According to DFT (r2SCAN), iridium interstitial in amorphous ZrO<sub>2</sub> (charge -1, Fermi level at the gap centre, ⟨lowest-energy site⟩ averaged over the simulation cells) (remark: not checked against measurements; a learned potential made the glass) has a solution energy referenced to bulk Ir of 3.76 eV and a solution energy (atomic Ir reference) of -3.34 eV.
At the DFT (r2SCAN) level, an extra Bi atom in amorphous TiSi (relaxed from the largest voids, mean over sites) (remark: not checked against measurements; a learned potential made the glass) shows a solution energy referenced to bulk Bi of 1.67 eV.
At the r²SCAN+rVV10 level, the ligand transfer F* + GaCl3 → Cl* + GaFCl2, which hands Cl to a top In atom (originally bonded to 6 F) on (01-12) InF<sub>3</sub> (A = 1.17 nm² per surface cell) shows a product-state length of the new Cl-In bond of 2.55 Å.
At the ωB97M-V//ωB97X-D3(BJ) level, the initial complex of WH<sub>2</sub>F<sub>4</sub> with BH<sub>3</sub> on the gas-phase ligand-exchange pathway to WH<sub>3</sub>F<sub>3</sub> + BH<sub>2</sub>F (2S+1 = 1) (remark: not checked against measurements) shows an enthalpy relative to the separated reactants at 298 K of -97.7 kJ/mol.
At the harmonic transition-state theory on optB88-vdW//rev-vdW-DF2 level, the reaction Mo((CH3)3CN)2Cl2* → Mo((CH3)3CN)Cl2* + (CH3)3CN* on Mo(110) precovered with 24.0 B per nm² (1.75 nm² cell) (remark: the same calculation in rev-vdW-DF2 missed its lab check on clean surfaces' barriers; an adsorbed state may be short-lived; the barrier may be far too high, as the path may not begin at the reactant's lowest pose; the search may have missed a lower arrangement of the layer; may be too fast, as any rise to the separated fragments isn't counted) shows a log10 of the forward rate constant in s⁻¹ at 200 °C of -5.4, a log10 of the forward rate constant in s⁻¹ at 300 °C of -1.7 and a log10 of the forward rate constant in s⁻¹ at 400 °C of 1.0.
According to LC-ωPBE-D3(BJ)/SMD//B3LYP-D4, HF<sub>2</sub>⁻-induced splitting of Si(OH)F<sub>2</sub>-OSiH<sub>3</sub> (SiO<sub>2</sub> model cluster) at its Si–O bond under aqueous conditions (associative pathway, 6 additional explicit waters, etchant concentration 1 mol/L) (remark: this method missed its lab check) has a Gibbs free energy barrier at 25 °C (largest rise from the reactants or any preceding minimum) of 33.4 kJ/mol.
According to DD-RSH-CAM, Sr on Pb's site in tetragonal PbTiO3 (space group P4mm) has a d<sub>min</sub>(Sr–O), q = 0 of 2.56 Å and an off-center displacement of Sr (charge state 0) of 0.13 Å.
According to DFT (r2SCAN), GaSb:C (F-43m, [C] = 1.1×10²¹ cm⁻³, 6.25% of the Ga sublattice) (periodically arranged neutral impurities, cell dimensions from r2SCAN+rVV10 for the undoped crystal, no spin-orbit interaction) (remark: not checked against measurements; its carriers are neither clearly free nor bound; the conduction band edge is ill-defined) has a doping-induced energy shift of the bottom level of the split CB edge manifold of -0.875 eV, a spectral weight carried by the lowest level arising from the conduction-band-edge splitting of 56 %, a ΔE of the second-lowest split CBM level (doped minus undoped) of 0.582 eV, an unfolded spectral weight of the second-lowest component of the split conduction band minimum of 27 %, a change in energy on doping of the third-lowest component of the split conduction band edge of 1.003 eV and a third-lowest split CB-edge level spectral weight of 13 %.
At the DD-r²SCAN level, Cd on Ga's site next to a vacancy of Ga in wurtzite GaN (space group P63mc) (net spin 0 μB at charge 0 and 1 μB at charge -1, in a metastable form at charge -1) (remark: the same atoms are lower as another defect; a lower electronic state was found; such barriers missed their lab check, and real ones can be far lower) shows an electron capture barrier E<sub>b</sub> (classical, CCD, initial charge state q = 0) of 0.14 eV, an electron capture barrier from Marcus theory (initial charge state 0) of 0.11 eV and a Marcus hole-capture barrier, q = -1 of 0.24 eV.
At the r²SCAN ΔSCF on r²SCAN+rVV10 geometries level, a Zr atom (in C9H17N2Zr; bonded to 2 N and 5 C, and to O of the surface) of the adsorbed product of the step O-H* + ZrCp(NMe2)3 → O-Zr(C5H5)(NMe2)2* + HNMe2 on hydroxylated α-Al2O3(0001), with 5.1 terminal OH and 5.1 bridging OH per nm² (coverage 0.73 per nm²) (remark: not checked against measurements; the product may have lower forms; less sure for a transition metal in a compound) shows a zirconium 3d5/2 core-level binding-energy shift relative to gas-phase CpZr(NMe2)3 Zr bonded to 3 N and 5 C of 1.43 eV, an initial-state part of the Zr 3d5/2 shift (relative to Zr bonded to 3 N and 5 C in gaseous ZrCp(NMe2)3) of 1.96 eV and a final-state (screening) part of the Zr 3d5/2 shift (relative to Zr bonded to 3 N and 5 C in gaseous ZrCp(NMe2)3) of -0.53 eV.
At the TASK level, a Zn vacancy with added H near the interface of amorphous Al2O3 on ZnO(11-20) (2.3 Å into the ZnO from interface 1) (remark: one site in one model; one charge is only metastable; the defect moves or rebonds away from this site; the same calculation in HSE06 missed its lab check) shows an energy of the +3/+2 transition level relative to the valence-band edge of ZnO of -1.31 eV.
At the r²SCAN+rVV10 level, the etch step HCl(g) → Cl (on 1 Zr) + H (on 1 O), with the surface's Zr-F, Zr-F and Zr-F formed, and F-Zr, Zr-F and Zr-F parted (HCl splitting its H-Cl bond, starting over Zr and O) on m-ZrO<sub>2</sub>(-111) with a fluorinated surface holding 18.0 F atoms per nm² (1.33 nm² slab model) (remark: the surface is metastable, as it has a lower form; charges from the smooth valence density) shows a combined Bader charge of the atoms originally in the gas phase, with the products still adsorbed of 0.11 e.
According to optB88-vdW on rev-vdW-DF2 geometries, an ordered monolayer of the carboxylic acid C7H5F9O2 (R-COOH → RCOO* + H*, R = 1H,1H,2H,2H-perfluorohexyl, H* on a surface anion) on bare rutile SnO2(110) (3.11 molecules per nm², 2 per cell) (remark: this kind of calculation missed its lab check; sensitive to the slab's thickness; such changes were mostly too negative) has a coating-induced vacuum level shift without band bending of -0.15 eV.
At the r²SCAN with semicore states level, an O atom (bonded to 1 In and 2 Ga at 1.87 to 2.16 Å) in amorphous In-Ga-Zn oxide (In:Ga:Zn = 3:2:1) (defect-free, quenched sample 3) (remark: such values missed their lab check; a learned potential made the glass) shows a ¹⁷O NMR quadrupolar coupling parameter C_Q of 5.38 MHz.
At the LC-ωPBE-D3(BJ)/SMD//B3LYP-D4 level, the aqueous cleavage of the Si-C bond of SiH-CH2 at a corner of the cage Si4(CH2)6, whose other corners bear H (a cluster model of SiC) by water (extra explicit H2O: 3, medium: pure water, mechanism: associative) (remark: this method missed its lab check) shows a G(reactant complex) − G(separated reactants) at 25 °C of 20.5 kJ/mol, a relative Gibbs energy of the intermediate adduct (25 °C, separated reactants taken as zero) of 190.6 kJ/mol, a ΔG<sub>TS2</sub> relative to the free reactants (Si-C breaking with H transfer, T = 25 °C) of 226.3 kJ/mol and a product-complex free energy at 25 °C, referenced to the free reactants of -39.6 kJ/mol.
According to r²SCAN+rVV10, a 6-layer stack of WSe2 in AbA BcB AbA BcB CaC AbA stacking (sites lettered from the bottom, anions in capitals) has a lattice constant a (taken from the isolated layer and kept fixed) of 3.303 Å, an electrostatic potential difference (vacuum above minus vacuum below) of -145.3 mV and a vertical 2D polarization (up is positive) of -1.287 pC/m.
At the r²SCAN-D4//ωB97X-D3(BJ) level, the protolytic cleavage of a ligand from TaCl<sub>5</sub> by CH<sub>3</sub>C(O)OH yielding Ta(CH<sub>3</sub>C(O)O)Cl<sub>4</sub> and HCl in the gas phase (remark: the same calculation in ωB97M-V missed its lab check on activation energies; part of the path wasn't followed, so the barrier may be higher) shows an activation enthalpy at 298 K relative to the separated reactants on the singlet surface of -6.2 kJ/mol.
At the r²SCAN-D4/SMD//B3LYP-D4 level, the Si–H bond-breaking reaction of the model silicon cluster Si(SiH<sub>3</sub>)<sub>3</sub>-H with HF<sub>2</sub>⁻ in water (associative path, 1 extra explicit water, 1 M etchant) (remark: this method missed its lab check; no saddle was found, so a constrained structure stands in for it; with so few waters the separated reactants lie too high, so the etchant seems too reactive) shows a G<sub>rel</sub> of the second TS (Si–H bond rupture with H transfer, 25 °C, zero at the isolated reactants) of 88.4 kJ/mol.
According to r²SCAN+rVV10//rev-vdW-DF2, the formation of CH<sub>2</sub>* and O* from HCHO* on the Ir(111) slab with Cp preadsorbed at a surface density of 1.9 nm⁻² (lateral cell area: 1.61 nm²) (remark: the same calculation in rev-vdW-DF2 missed its lab check on clean surfaces' barriers; an adsorbed state may be short-lived; the layer has a lower arrangement that the search missed) has a reverse activation barrier from the separately adsorbed products of 1.28 eV.
At the DFT (r2SCAN) level, an Au interstitial in monoclinic ordered Sc<sub>0.125</sub>Al<sub>0.875</sub>N (space group No. 8) (ordered phase of the alloy) shows a Bader charge of the Au atom in charge state +3 of 0.57 e, a Bader charge of the Au atom in charge state +1 of -0.22 e, a Bader charge of the Au atom in charge state -1 of -1.14 e and a Bader charge of the Au atom in charge state -2 of -1.53 e.
According to ωB97M-V/C-PCM//B3LYP-D4, the aqueous cleavage of the Si-N bond of SiF3-NHSi(NH2)3 (a cluster model of silicon nitride) by water (helped by H3PO4) (3 further explicit waters, etchant at 1 mol/L, associative path) (remark: this method missed its lab check) has a G(reactant complex) − G(separated reactants) at 25 °C of 8.4 kJ/mol, a G<sub>rel</sub> of the 1st TS (forming Si–O bond, 25 °C, zero at separated reactants) of 17.6 kJ/mol, a relative Gibbs energy of intermediate 1 (adduct, 25 °C, separated reactants = 0) of 9.8 kJ/mol, a relative Gibbs energy of TS2 (hydrogen transfer, 25 °C, separated reactants as zero) of 12.8 kJ/mol, a G(INT2, adduct) − G(separated reactants) at 25 °C of -35.4 kJ/mol and a Gibbs free energy change at 25 °C from the isolated reactants to the third transition state (transfer of hydrogen) of -11.6 kJ/mol.
According to DFT (r2SCAN), a substitutional Ga impurity at the Al site in cubic ordered In<sub>0.25</sub>Al<sub>0.75</sub>As (space group No. 215) (ordered phase of the alloy) has a Bader charge of the Ga atom in charge state 0 of 0.79 e.
At the r²SCAN on HSE06 geometries level, a Li interstitial adjacent to a substitutional B impurity at the Si site in low quartz (silica) (charge +1, spin 1/2, about C1 symmetry, nucleus: Si with 4 O at 1.59 to 1.67 Å, 1.67 Å from the atom with the most spin) (remark: the isotropic part lacks core polarization) shows an A<sub>iso</sub>(²⁹Si) of 36.0 MHz and an anisotropic part b of the silicon-29 hyperfine interaction (where A∥ = a + 2b) of -0.67 MHz.
At the ωB97M-V//ωB97X-D3(BJ) level, the gas-phase dissociation SbMe2(OiPr)⁻ → SbMe(OiPr)⁻ + CH3 (remark: not checked against measurements; the ion is at best metastable) shows a fragmentation energy at 0 K of 1.26 eV.